Task: estimate the transition-state theory on optB88-vdW//r2SCAN+rVV10 (no better than guessing on published processes) result for the initial uptake of bis(ethylcyclopentadienyl)ruthenium after the inhibitor bis(dimethylamino)dimethylsilane (100 Pa; a full layer wherever it stays) on pristine Ru(0001) compared to a-SiO₂ with a surface OH density of 4.1 per nm² (precursor at 10 Pa) (remark: r2SCAN+rVV10 missed its lab check on sticking probabilities; first steps on ideal surfaces, not a film's selectivity; one patch of a glass that a learned potential made; the slab has a lower form; this approach missed its lab check on selectivity; uptake on Ru(0001) is rough; uptake on SiO2 may be too high).
Answer: base-10 logarithm of the uptake rate on Ru(0001) relative to SiO₂ at 150 °C 27.3, base-10 logarithm of the uptake rate on Ru(0001) relative to SiO₂ at 250 °C 22.4 and base-10 logarithm of the uptake rate on Ru(0001) relative to SiO₂ at 350 °C 19.1